Calculated properties

formula; space group; functional; result
Mn2VF6; P42/mnm; r2SCAN; "largest altermagnetic splitting 0.04 eV; mean altermagnetic splitting 0.012 eV; lead of the best altermagnetic order over the best other 5.8 meV per magnetic atom"
K4Th3O8; C2/m; PBE; magnetic moment 0.0 μB/atom
ZrMnP; P-62m; PBE; "density 6.78 g/cm³; energy above competing phases 30 meV/atom; cohesive energy 5.55 eV/atom; states at Fermi level 0.60 per eV per atom"
tetragonal Be2SeI2; I-4m2; HSE06; calculated least direct gap 3.61 eV
AuIn2; Fm-3m; r2SCAN, from the Fermi surface; mean plasma frequency 7.64 eV
Ba2LaInO5; Ima2; r2SCAN; volume 19 Å³/atom
tetragonal Ba2HgAs2; I4/mmm; r2SCAN+rVV10; formation energy -1.0 eV/atom
triclinic K2MgCr2O8·2H2O; P-1; r2SCAN+rVV10; formation energy -1.9 eV/atom